Formula & Space group & System & Method & Atomic volume [Å3/atom] \\
\hline
ordered Sn₀.₅Ge₀.₅O₂ & I-4m2 & at 5 GPa & PET-OMAD-S (machine-learned potential) & 11.8 \\